First-principles data

Within r2SCAN, Hf2SiGeO8 in Immm (remark: doubtful: it includes the strain energy of another functional's geometry) is found to have a mixing energy relative to HfGeO4 and HfSiO4 in the Cmmm structure of 0.784 meV atom⁻¹.